Computed values

r²SCAN run on (001) LaAu3In4 surface in P4/mmm, #123, outermost layer half a layer of Au, subsurface 2 In finished: isotropic part of the surface stress tensor (positive for tension) = 0.2 N/m
r²SCAN+U run on (010) MnGa2F6 surface in C2/c, #15, outermost layer 2 F, subsurface 2 F finished: out-of-plane displacement of outer fluorine atoms (positive away from the slab centre) = 0.07 Å
r²SCAN run on hafnon (hafnium(IV) silicate), B-on-Si substitution neighboring a missing O atom finished: binding energy of the complex (B(Si) (q = 0) + V(O) (q = +2) → (B(Si)-V(O)) (q = +2), > 0 is attractive) = 2.13 eV, binding energy of the complex (B(Si) (q = -1) + V(O) (q = +2) → (B(Si)-V(O)) (q = +1), > 0 is attractive) = 3.02 eV, binding energy of the complex (B(Si) (q = -1) + V(O) (q = +1) → (B(Si)-V(O)) (q = 0), > 0 is attractive) = 1.69 eV, binding energy of the complex (B(Si) (q = -1) + V(O) (q = 0) → (B(Si)-V(O)) (q = -1), > 0 is attractive) = -0.76 eV
r²SCAN+rVV10 run on Mn3Cr2Te8 in P-3m1, (10-11) surface, ending in 2 Te over MnCr finished: electron work function = 5.07 eV
r²SCAN run on (100) RbCaFe4As4 surface in P4/mmm, #123, outermost layer CaFe2As2, subsurface RbFe2As2 finished: electron work function = 4.60 eV
HSE06 run on h-boron nitride, C-on-N substitution neighboring a Mg-on-B substitution (remark: C_N–Mg_B(-2) has rearranged away from the named sites) finished: total spin moment for q = -2 = 0 μ_B
r²SCAN with HSE06 band edges run on Sr2TaN3 in C2/c, #15, native Sr interstitial (remark: further charges may be stable) finished: number of unpaired electrons in the +2 charge state = 0.00, number of unpaired electrons in the +1 charge state = 1, number of unpaired electrons in the 0 charge state = 0.00
RPA+ on HSE06's orbitals run on zincblende cadmium(II) telluride, As(i) diffusion, 1- charge state (remark: this method missed its lab check) finished: migration energy for three-dimensional diffusion = 0.56 eV